Calculated properties

Formula & System & Method & Remark & Result \\
\hline
Pca2₁ Hf$_{0.25}$Zr$_{0.75}$O$_2$ with 3.12% Si on the cation sites & zero pressure, one Zr$_{24}$Hf$_7$SiO$_{64}$ SQS & r2SCAN meta-GGA & - & mean static k value at fixed strain 25.8; long-axis (a) static dielectric constant, strain-clamped 21.1; strain-clamped static dielectric constant ε$_{bb}$ 28.5; static dielectric constant along the polar c axis at fixed strain 27.9 \\
perovskite SrTiO$_3$:Ca,Hf (4 Ca_Sr + 4 Hf_Ti per 8 f.u.) & single stress-free SQS, space group P1, pseudocubic axes a ≤ b ≤ c, single-domain response at 0 K and constant strain & DFT-LDA & the same calculation in r2SCAN+rVV10 missed its lab check; the perovskite cell's tilts and polarity may come from its cation order; the cell is polar, so this may be a frozen ferroelectric's response; omits the quantum motion that keeps real SrTiO3 non-polar & average static permittivity ⟨ε$_s$⟩ 60.6; static k-value in the a direction 86.3; b-axis static dielectric constant 49.0; static relative permittivity along the c axis 46.5 \\
tetragonal (P42/nmc) ZrO2 with La on 3.12% of the cation sites and V on 3.12% of the cation sites & stress-free, one quasi-random Zr30LaVO64 cell & r2SCAN+rVV10 & this method missed its lab check & mean static k value at fixed strain 42.2; smallest principal value of ε$_r$^S (static) 20.7; middle principal static relative permittivity at fixed strain 51.8; highest principal static relative permittivity at constant strain 54.1 \\
tetragonal (P42/nmc) ZrO2 with Mg on 6.25% of the cation sites and Ta on 12.5% of the cation sites & stress-free, one quasi-random Zr26Ta4Mg2O64 cell & r2SCAN+rVV10 & this method missed its lab check & mean static k value at fixed strain 46.2; smallest principal value of ε$_r$^S (static) 19.2; middle principal static relative permittivity at fixed strain 57.7; highest principal static relative permittivity at constant strain 61.8 \\
perovskite SrZrO$_3$ with 2 substitutional Na_Sr and 1 V_O in 8 formula units & lowest-energy configuration found, zero stress, space group Pm, pseudocubic axes a ≤ b ≤ c, single-domain response at 0 K and constant strain & DFT (PBEsol) & the same calculation in r2SCAN+rVV10 missed its lab check; the cell is polar, so this may be a frozen ferroelectric's response & average static permittivity ⟨ε$_s$⟩ 35.2; static k-value in the a direction 35.3; b-axis static dielectric constant 32.7; static relative permittivity along the c axis 37.7 \\
Pca2₁ Hf$_{0.5}$Zr$_{0.5}$O$_2$ with 12.5% Ti on the cation sites & (111) film, equibiaxial strain -2%, one SQS realization, cell contents Hf$_{14}$Zr$_{14}$Ti$_4$O$_{64}$ & DFT (PBEsol) & not checked against measurements & mean static k value at fixed strain 26.3; κ along the surface normal of the film (static, fixed strain) 28.1; mean electronic dielectric constant 5.63; long-axis (a) static dielectric constant, strain-clamped 23.1; strain-clamped static dielectric constant ε$_{bb}$ 28.5; static dielectric constant along the polar c axis at fixed strain 27.2 \\
rs-ZnO (16-f.u. supercell, 4 Zn replaced with Be) & single stress-free SQS, space group P1, pseudocubic axes a ≤ b ≤ c, single-domain response at 0 K and constant strain & r2SCAN+rVV10 with PBEsol's Born charges and ε∞ & this method missed its lab check; the rock-salt cell is probably only metastable; the rock-salt cell is far from its ideal form; functionals give different forms of the rock-salt cell & average static permittivity ⟨ε$_s$⟩ 24.5; static k-value in the a direction 16.0; b-axis static dielectric constant 22.7; static relative permittivity along the c axis 34.8 \\
monoclinic Hf$_{0.5}$Zr$_{0.5}$O$_2$, space group P21/c, doped with silver (6.25% of cation sites) and containing 4.69% compensating oxygen vacancies & zero pressure, one Hf$_{15}$Zr$_{15}$Ag$_2$O$_{61}$ SQS & HSE06 hybrid DFT & - & mean static k value at fixed strain 17.6; smallest principal value of ε$_r$^S (static) 15.4; middle principal static relative permittivity at fixed strain 18.4; highest principal static relative permittivity at constant strain 19.1 \\